Calculated properties

In4P3N (space group P-43m), neutral N vacancy (V_N), 32-atom supercell, referenced to the pure elements / PET-OMAD-S (machine-learned potential) / formation energy E_f: 1.02 eV
zinc-blende mercury selenide, neutral Hg on the Se site (Hg_Se), supercell of 32 atoms, under mercury-rich conditions / MACE-MPA-0 (machine-learned potential) / formation energy E_f: 0.97 eV
InGaAs2 (space group P3m1), neutral As vacancy (V_As) (site 3 of 6), 48-atom supercell, referenced to the pure elements / r2SCAN / formation energy E_f: 3.05 eV
Ca2GeO4 (calcium orthogermanate) (space group P21/c), neutral Ge on the Ca site (Ge_Ca) (site 2 of 2), 28-atom supercell, referenced to the pure elements / optB88-vdW (remark: doubtful: it includes the strain energy of another functional's geometry) / formation energy E_f: 5.46 eV
Ga3Al2N2P3 (space group Cm), neutral Ga-on-Al antisite (next to 1 N), 30-atom cell, from the pure elements / MACE-MPA-0 (machine-learned potential) / formation energy E_f: 0.86 eV
Mg2AgZn (space group Fm-3m), neutral Mg on the Zn site (Mg_Zn), 32-atom supercell, referenced to the pure elements / r2SCAN / formation energy E_f: 0.20 eV
B3N2P (space group Cm), neutral P vacancy (V_P) (site 2 of 2), 36-atom supercell, referenced to the pure elements / PBE / formation energy E_f: 2.13 eV
Sn2Ge3SiN8 (space group C2/m), neutral interstitial Li (Li_i), 28-atom supercell, referenced to the pure elements / LDA (remark: doubtful: it includes the strain energy of another functional's geometry) / formation energy E_f: 1.11 eV
NaLiAsPN4 (space group I-4), neutral Li vacancy, 32-atom cell, from the pure elements / r2SCAN+D4 / formation energy E_f: 4.43 eV
wurtzite aluminum phosphide (space group P63mc), neutral Al self-interstitial (Al_i), supercell of 36 atoms, under aluminum-rich conditions / SevenNet-l3i5+D3(BJ) (machine-learned potential) / formation energy E_f: 1.63 eV
CdCl2 (space group R-3m), neutral Cl vacancy, 48-atom cell, Cd-rich / PBE+D3(BJ) / formation energy E_f: 1.76 eV
Ge3C (space group P-6m2), neutral C vacancy (V_C), supercell of 32 atoms, under germanium-rich conditions / MACE-MPA-0 (machine-learned potential) / formation energy E_f: 1.27 eV